We ran r²SCAN+rVV10 on Ru-99 Mossbauer data on Rb2RuCl4F2 (C2/m) and found that its isomer shift (IS) at the Ru site relative to Ru metal is -0.30 mm/s, its Ru Mössbauer quadrupole coupling constant e²qQ is 1.27 mm/s, its zz component of the Ru electric-field-gradient tensor in its principal axis system is 16.5 ×10²¹ V/m² and its EFG asymmetry parameter η at the Ru site is 0.06.
We ran r²SCAN+U on KMoF6 (Immm) and found that its energy distance to the opposite-spin VBM is 2.98 eV.
We ran DFT (r2SCAN) on MgRuSi4 (I4/mcm) and found that its zz component of the Mg electric-field-gradient tensor in its principal axis system is -2.78 ×10²¹ V/m², its EFG asymmetry parameter η at the Mg site is 0.00, its magnitude of the Mg quadrupole coupling constant is 13.4 MHz, its frequency of the uppermost Mg NQR line is 4.01 MHz, its zz component of the Ru electric-field-gradient tensor in its principal axis system is 2.06 ×10²¹ V/m² and its EFG asymmetry parameter η at the Ru site is 0.00.
We ran r²SCAN+rVV10 on Sr2BiGaSe5 (Cmc21) and found that its mean net atomic charge of Sr from Bader analysis is 1.53 e, its mean net atomic charge of Bi from Bader analysis is 1.16 e, its mean net atomic charge of Ga from Bader analysis is 1.02 e and its mean net atomic charge of Se from Bader analysis is -1.05 e.
We ran r²SCAN+U+rVV10 on K2Tl2CrCl6 (C2/m) and found that its electron effective mass for density of states calculations is 2.1 m0, its conduction-band effective DOS at room temperature is 7.8e+19 cm^-3, its energy separation to the next conduction band of the same spin is 0.93 eV, its energy offset to the CBM of the other spin channel is 0.89 eV, its hole mass is 33 m0 and its mh* (DOS) is 10 m0.
We ran DFT (r2SCAN) on yttrium selenite (P-1) and found that its mean Y Bader volume is 12.4 Å^3, its mean Se Bader volume is 16.1 Å^3 and its mean O Bader volume is 15.7 Å^3.
When CsTl2SbO4 (Pmn21) is calculated with r²SCAN+rVV10, the cell volume per atom is 23.5 Å³/atom.
When Ag5BiS4 (Pmmn) is calculated with DFT (r2SCAN), the elastic stiffness C11 is 65.3 GPa, the elastic stiffness C12 is 29.3 GPa, the elastic stiffness C13 is 37.9 GPa, the elastic stiffness C22 is 49.0 GPa, the elastic stiffness C23 is 24.2 GPa and the elastic stiffness C33 is 36.1 GPa.